Computed values

Crystal & Space group & Case & Theory & Remark & Result \\
\hline
ordered W$_{0.75}$Mo$_{0.25}$Se$_{1.5}$Te$_{0.5}$ & P$\bar{6}$m2 & neutral W self-interstitial, 36-atom cell & rev-vdW-DF2 & doubtful: the cells may differ in a second way, such as a distortion that only some of them made, so their differences needn't come from the stated change & greatest distance moved by any host atom 1.827 Å \\
ordered Ge$_{0.25}$Si$_{0.75}$O$_2$ & Cmmm & N replacing O (site 3 of 3), 12.5% N & PBEsol & - & computed maximum gap around the Fermi energy 1.995 eV; computed gap between the highest occupied and lowest unoccupied levels 0.516 eV \\